- Ag1 La1 O1 Te1 (#129), free holes: HSE06 + spin-orbit coupling Seebeck coefficient S at T = 900 K and doping concentration 1e+18 cm⁻³ 598 μV K⁻¹, Seebeck coefficient S at T = 900 K and doping concentration 1e+19 cm⁻³ 402 μV K⁻¹, Seebeck coefficient S at T = 900 K and doping concentration 1e+20 cm⁻³ 221 μV K⁻¹, Seebeck coefficient S at T = 900 K and doping concentration 1e+21 cm⁻³ 95 μV K⁻¹
- Hg1 In2 Te2 (#11): r2SCAN+rVV10 maximum phonon frequency 136 cm^-1